formula & space group & system & method & remark & result \\
\hline
amorphous Al2O3 layer on beta-Ga2O3(-201) & - & O atom (bonded to 2 Al at 1.83 to 1.85 Å and 1 Ga at 2.02 Å; 4.4 Å from the defect's centre; 1.0 Å into the amorphous Al2O3 from the interface) at an O vacancy (charge +2; 0.8 Å into the β-Ga2O3 from the interface) in a stack & HSE06 & one small model of the interface; the glass has partly ordered; includes a wider rearrangement of the stack & ground-state O partial charge from intrinsic atomic orbitals -0.86 e \\
amorphous In-Ga-Zn oxide (In:Ga:Zn = 10:1:1) & - & O atom (bonded to 2 In and 1 Ga; 2.87 Å from the defect) at an O vacancy holding one H (charge +1; as H on metal; the missing O was bonded to 2 Ga and 1 Zn; nearest metals Ga at 1.8 Å, Zn at 1.9 Å, Ga at 2.8 Å, Ga at 3.2 Å and In at 3.5 Å) & r2SCAN & such values missed their lab check; a learned potential made the glass & ¹⁷O quadrupole coupling constant (C_Q) 4.78 MHz; quadrupolar asymmetry parameter ηQ 0.30 \\
amorphous In-Ga-Zn oxide (In:Ga:Zn = 2:1:3) & - & O atom (neighbours In at 2.16 Å (which has 6 O), In at 2.17 Å (6 O), In at 2.19 Å (5 O), In at 2.20 Å (5 O); 2.98 Å from the defect) at an O vacancy (charge +2; the missing O was bonded to 2 In and 2 Zn; nearest metals In at 2.3 Å, In at 2.6 Å, Zn at 2.7 Å, Zn at 3.0 Å and Zn at 3.1 Å), 1 eV broadening, energy scale calibrated to ZnO's measured peak & r²SCAN with half a core hole & such values missed their lab check; a learned potential made the glass & O K-edge absorption onset at a cross section of 0.25 Mb 531.38 eV; center of gravity of the O K-edge absorption from 528 to 548 eV 538.16 eV; X-ray absorption peak energy Ep (O K edge, 1st of 3 peaks) 533.2 eV; energy of the 2nd of 3 maxima in the oxygen K-edge X-ray absorption spectrum 537.9 eV; energy position of peak 3 of 3 in the O K-edge absorption spectrum 540.4 eV \\
4H-SiC & P63mc & Cl on C's site next to vanadium (V, which isn't a vacancy) on Si's site, 4H polytype, charge 0, spin 1, on the quasi-cubic site of C and the quasi-cubic site of Si, about Cs symmetry & DD-PBE0 on HSE06 geometries & - & total net spin on carbon atoms 0.08 electrons; total net spin on chlorine atoms 0.04 electrons; total net spin on silicon atoms 0.12 electrons; total net spin on vanadium atoms 1.76 electrons \\
Zn at the symmetric Σ5 (310)[001] tilt GB in W (bcc) & - & substituting for W, 6.3 solute atoms per nm² & PBEsol + spin-orbit coupling + Landauer transport & the same calculation in r2SCAN missed its lab check on pure metals' clean boundaries; the solute changed the boundary's structure; may not be converged & ΔRA relative to the clean boundary 0.72 fΩ m²; RA product 1.96 fΩ m²; average probability of electron reflection 61.3 %; area-normalized Landauer conductance 0.3124 ×10¹⁵ S/m² \\
amorphous mixed oxide of indium, gallium and zinc in the atomic proportions 1:3:6 & - & O atom (bonded to 4 Zn at 1.96 to 2.04 Å), defect-free, quenched sample 5 & LAK on r²SCAN geometries & such values missed their lab check; a learned potential made the glass & ¹⁷O quadrupole coupling constant (C_Q) -2.18 MHz \\
H interstitial in amorphous In-Sn-O (In:Sn = 1:1) & - & charge +1, as a hydroxyl whose O is bonded to In at 2.16 Å, In at 2.16 Å, with the next O 1.63 Å from H & r2SCAN & a learned potential made the glass; this method's wavenumbers just missed their lab check & O-H stretching frequency in the harmonic approximation 3010 cm-1; bond length d(O-H) 0.999 Å; Bader charge of the hydrogen atom 0.61 e \\
amorphous mixed oxide of indium, gallium and zinc in the atomic proportions 3:1:2 & - & metal atom (of those within 4 Å) whose 1s level changes most at interstitial H (charge +1) & LAK ΔSCF on r²SCAN geometries & not checked against measurements; a learned potential made the glass; some sites aren't minima in HSE06; some sites include a lasting rearrangement of the glass & 1σ scatter in ΔEB(Ga 2p) over 7 sites where the atom is Ga 0.37 eV; 1σ scatter in ΔEB(In 3d) over 11 sites where the atom is In 0.26 eV \\
polar Pca2₁ HfO2 with cation-site fractions of 6.25% Sr and 6.25% Mo & - & stress-free, one quasi-random Hf28Sr2Mo2O64 cell & r2SCAN & not checked against measurements; uncertain, as one strain is very soft & Hill bulk modulus, BH 170 GPa; polycrystalline shear modulus in the Hill approximation 96 GPa \\
hexagonal 2H-WSe2 (P63/mmc) with Se sites 2.08% occupied by P (6.7×10²⁰ dopants/cm³) & - & bulk layered crystal, periodic array of neutral dopants, at the undoped r2SCAN+rVV10 lattice, no spin-orbit coupling & HSE06 on r²SCAN+rVV10 geometries & not checked against measurements & undoped-host energy of the conduction valley 0.25 of the way from K toward H, measured from the CBM 0.256 eV; doping-induced change in the energy of the conduction valley at 0.25 of the way along K→H relative to the CBM -0.031 eV; energy of the K valence-band valley below the valence-band maximum in the undoped host 0.190 eV; variation with doping of the valence-band valley depth at K below the VB maximum 0.100 eV \\
monoclinic ZrO2 & P21/c & Si on Zr's site next to a vacancy of O, charge -1, at a 3-fold site of O, C1 symmetry, atom: the defect's Si, with 2 O and 1 Zr as neighbours & r2SCAN & - & on-site force constant along the stiffest axis (all other atoms fixed) 24.5 eV/Å²; self-force constant along the middle principal axis with the rest of the lattice frozen 18.9 eV/Å²; on-site IFC (softest axis, other atoms fixed) 6.59 eV/Å² \\
clean GaN(10-10) surface under −1.5% in-plane strain & - & reaction NH3(g) → NH2* + H* (dissociative adsorption; NH2 goes to the Ga atom and H to the N atom) at two bonded surface atoms (bare Ga and bare N), 1.28 nm² cell & r²SCAN+rVV10 & - & ZPE correction to the activation barrier, relative to the adsorbed state -0.14 eV; ZPE correction to the apparent activation barrier, measured from the separated reactants -0.02 eV; zero-point vibrational contribution to ΔE_ads in the pre-reaction state 0.12 eV \\
H3O⁺-assisted cleavage of the Si–N bond of Si(OH)3-NHSi(NH2)3 (a Si3N4 model cluster) by HF in water & - & 3 further explicit waters, etchant at 1 mol/L, its parts already together, associative path & PBE0-D3(BJ)/SMD//B3LYP-D4 & this method missed its lab check; the change with temperature is unreliable; ωB97M-V's Si-N barriers are far below those from measured etch rates & per-bond log10 TST rate (rate in s⁻¹) for 1 M preassociated etchant at T = 80 °C 6.5 \\
gaseous SnI4 & - & name: tin tetraiodide & binary-encounter-Bethe (BEB) theory on G0W0 levels//ωB97X-D3(BJ) & this method missed its lab check & peak value of the total electron ionisation cross-section Q_ion 25.8 Å² \\
unsupported orthorhombic GeO2(110) film (α-PbO2 type, Pbcn, 8 cation layers) & - & indexed on a 4.3 × 5.3 × 4.8 Å cell, bare & r²SCAN on r²SCAN+rVV10 geometries & not checked against measurements & surface energy σ (mean of both faces) 1.44 J/m^2; energy difference ΔE relative to the bulk tetragonal rutile (P42/mnm) phase 292.6 meV per cation; energy of the bulk counterpart above bulk rutile (P42/mnm) 108.8 meV per cation; absolute vacuum-level difference between the two surfaces 0.00 eV \\
gaseous IrCp(cod) & - & name: (1,5-cyclooctadiene)(cyclopentadienyl)iridium & binary-encounter-Bethe (BEB) theory on G0W0 levels//ωB97X-D3(BJ) & not checked against measurements & Maxwellian-averaged ionization rate coefficient at an electron temperature of 2 eV 2.5e-15 m³/s; Maxwellian-averaged ionization rate coefficient at an electron temperature of 3 eV 1.5e-14 m³/s; Maxwellian-averaged ionization rate coefficient at an electron temperature of 5 eV 7.7e-14 m³/s; Maxwellian-averaged ionization rate coefficient at an electron temperature of 10 eV 3.4e-13 m³/s \\
Zn-Hf co-doped h-BN-like GaN (16.7% Zn, 16.7% Hf of cation sites), constrained to be planar & - & clamped to the wurtzite phase's (0001) plane at 0% biaxial strain, one quasi-random Ga32Zn8Hf8N48 cell & r2SCAN & not checked against measurements & a 3.266 Å; unit-cell parameter c 5.043 Å \\
clean Cu(100) & - & ordered monolayer of the phosphonic acid C6H2F5O3P (R-PO(OH)2 → RPO3H* + ½ H2, R = pentafluorophenyl) & optB88-vdW on rev-vdW-DF2 geometries & this kind of calculation missed its lab check & SAM packing density with the lowest energy per adsorbate (2.63 vs 3.16 vs 3.94) 3.94 molecules/nm² \\
reaction 9 Cu(P(CH3)3)(acac)(g) + 13 Al(CH3)3(g) → Cu9Al4(s) + 9 Al(acac)(CH3)2(g) + 9 P(CH3)3(g) + 21 CH3(g) & - & acac: acetylacetonate & RPBE//rev-vdW-DF2 & this method missed its lab check, putting depositions too far uphill & reaction energy from total electronic energies 14.34 eV; thermodynamic driving force as ΔG of reaction at 200 °C, each gas at 1 bar 2.97 eV; thermodynamic driving force as ΔG of reaction at 300 °C, each gas at 1 bar 1.01 eV; thermodynamic driving force as ΔG of reaction at 400 °C, each gas at 1 bar -0.93 eV \\
wurtzite-phase Al0.67Sc0.33N(0001) layer between two platinum (111) contacts held at the same potential & - & 8 cation planes thick, ordered alloy with zigzag chains of the rarer cation, fcc Pt strained to fit the film, abrupt single-domain model, with Mo in place of the metal of the electrode's first plane at its top interface, at the bottom electrode & TASK on r²SCAN+rVV10 geometries & the same calculation in r2SCAN+rVV10 missed its lab check; an electrode reconstructed; includes any change in the interface's bonding & ferroelectric modulation of the electron barrier height (polarisation away from minus towards the electrode) -0.48 eV \\
adsorbed cyclic C(CH3)CH2CH2CH2CH on the HfN(100) surface exposing both Hf and N & - & - & optB88-vdW//rev-vdW-DF2 & the same calculation in rev-vdW-DF2 missed its lab check on binding energies & adsorption free energy in the harmonic approximation at 200 °C and 10 Pa 0.05 eV; adsorption free energy in the harmonic approximation at 300 °C and 10 Pa 0.33 eV; adsorption free energy in the harmonic approximation at 400 °C and 10 Pa 0.61 eV \\
MoCl4 on the Si-terminated tetragonal MoSi2(112) surface at an initial Mo coverage of 19.4 atoms/nm² & - & 1.24 nm² cell & rev-vdW-DF2 & an adsorbed state may be short-lived; it may split as it lands & shortest bond from adsorbate Mo to surface Mo 2.30 Å; shortest Cl-Mo distance (adsorbate Cl, surface Mo) 2.40 Å; length of the longest Mo-Cl bond within the adsorbed species 2.48 Å \\
In-Ga-O in the amorphous phase (In:Ga at. ratio 1:2) & - & Ga atom (neighbours O at 1.84, 1.86, 1.86 and 1.89 Å; nearest metal Ga at 3.22 Å; 2.24 Å from the defect) at interstitial H (charge +1; as a hydroxyl; nearest metals Ga at 2.2 Å, Ga at 2.4 Å, Ga at 2.5 Å, In at 2.9 Å and Ga at 3.3 Å) & HSE06 ΔSCF on r²SCAN geometries & not checked against measurements; a learned potential made the glass; without the cell's charged background, about 0.2 eV higher per unit of positive charge & ΔBE(Ga 2p) relative to the Ga mean in the defect-free film 0.18 eV \\
metal-ferroelectric-metal stack of (001)-oriented P4mm BaTiO3 and Fe(001) electrodes at zero bias & - & 16 cation planes thick, ending in TiO2 below and BaO above, bcc Fe strained to fit the film, abrupt single-domain model, polarized away from the top interface & r²SCAN+rVV10 & not checked against measurements; carriers spilled into the film in r2SCAN+rVV10, so barriers and fields reflect a pinned band edge, not the interface & out-of-plane electric field in the film (negative when opposite to the polarization) 0.1 MV/cm \\